Computed values

- cubic MoCeF<sub>6</sub> in Fm-3m: r²SCAN+U (remark: the magnetic order is undecided) total magnetic moment per atom 0.00 Bohr magnetons per atom
- trigonal Fe<sub>5</sub>Ge in P-3m1: r²SCAN total magnetic moment per atom 2.15 Bohr magnetons per atom
- trirutile Ta<sub>2</sub>ZnO<sub>6</sub>: r²SCAN total magnetic moment per atom 0.00 Bohr magnetons per atom
- monoclinic Cs<sub>3</sub>BAs<sub>2</sub> in C2/c: r²SCAN total magnetic moment per atom 0.00 Bohr magnetons per atom
- tetragonal In<sub>2</sub>MnHg<sub>4</sub>Te<sub>8</sub> in I-4m2: r²SCAN+rVV10 total magnetic moment per atom 0.00 Bohr magnetons per atom
- hexagonal CuK<sub>4</sub>CsAs<sub>2</sub> in P6<sub>3</sub>/mmc: r²SCAN+rVV10 total magnetic moment per atom 0.00 Bohr magnetons per atom
- Ge3TeS2 in C2/m: r²SCAN+rVV10 total magnetic moment per atom 0.00 Bohr magnetons per atom
- Ni8Si in I4/mmm: r²SCAN total magnetic moment per atom 0.44 Bohr magnetons per atom
- orthorhombic Pt<sub>2</sub>CoCaSi<sub>2</sub> in Cmmm: r²SCAN total magnetic moment per atom 0.00 Bohr magnetons per atom
- GdBi3 in P63/mmc: r²SCAN total magnetic moment per atom 0.00 Bohr magnetons per atom
- VSiO3 in C2/c: HSE total magnetic moment per atom 0.00 Bohr magnetons per atom
- MoZnAl2 in I4/mmm: r²SCAN total magnetic moment per atom 0.00 Bohr magnetons per atom
- orthorhombic BiCaLi in Pnma: r²SCAN total magnetic moment per atom 0.00 Bohr magnetons per atom
- C40 NbSi<sub>2</sub>: LDA total magnetic moment per atom 0.00 Bohr magnetons per atom
- trigonal SnAl<sub>2</sub>Ga<sub>3</sub>La<sub>3</sub>O<sub>14</sub> in P321: r²SCAN total magnetic moment per atom 0.00 Bohr magnetons per atom
- rhombohedral Sc<sub>2</sub>BiI<sub>2</sub> in R-3m: r²SCAN+D4 total magnetic moment per atom 0.00 Bohr magnetons per atom
- orthorhombic ordered HgTe<sub>0.8</sub>S<sub>0.2</sub> in Imm2: r²SCAN+rVV10 total magnetic moment per atom 0.00 Bohr magnetons per atom
- TiSiO4 in F-43m: HSE total magnetic moment per atom 0.00 Bohr magnetons per atom
- triclinic Mo<sub>2</sub>RuSe<sub>4</sub> in P-1: r²SCAN+rVV10 total magnetic moment per atom 0.00 Bohr magnetons per atom
- tetragonal Sn<sub>4</sub>Be<sub>8</sub>MoSi<sub>3</sub>P<sub>16</sub> in I-4: r²SCAN (remark: the magnetic order is undecided) total magnetic moment per atom 0.06 Bohr magnetons per atom
- orthorhombic GeS<sub>2</sub> in Fdd2: r²SCAN+rVV10 total magnetic moment per atom 0.00 Bohr magnetons per atom
- hexagonal GaCuLi in P6<sub>3</sub>/mmc: r²SCAN total magnetic moment per atom 0.00 Bohr magnetons per atom
- Heusler SnZrNi<sub>2</sub>: r²SCAN total magnetic moment per atom 0.00 Bohr magnetons per atom
- rhombohedral BiSb<sub>3</sub>Te<sub>3</sub> in R-3m: r²SCAN+D4 total magnetic moment per atom 0.00 Bohr magnetons per atom
- Nd5CuTe4 in I4/m: r²SCAN+rVV10 (remark: 4f moments left out) total magnetic moment per atom 0.00 Bohr magnetons per atom
- monoclinic BaC<sub>2</sub>O<sub>2</sub>N<sub>4</sub>·3H<sub>2</sub>O in P2<sub>1</sub>/c: r²SCAN+rVV10 total magnetic moment per atom 0.00 Bohr magnetons per atom
- BaCe2EuO6 in Pmn21: HSE (remark: the magnetic order is undecided) total magnetic moment per atom 0.70 Bohr magnetons per atom
- monoclinic AlCuPd<sub>4</sub> in C2/m: r²SCAN total magnetic moment per atom 0.00 Bohr magnetons per atom
- triclinic Mo<sub>2</sub>Hg<sub>2</sub>O<sub>7</sub> in P-1: r²SCAN total magnetic moment per atom 0.00 Bohr magnetons per atom
- tetragonal MnRb<sub>3</sub>Br<sub>5</sub> in I4/mcm: r²SCAN (remark: the magnetic order is undecided) total magnetic moment per atom 0.00 Bohr magnetons per atom
- La2SbH3 in C2/m: r²SCAN total magnetic moment per atom 0.00 Bohr magnetons per atom
- RbNa2P in Pmmn: r²SCAN+rVV10 total magnetic moment per atom 0.00 Bohr magnetons per atom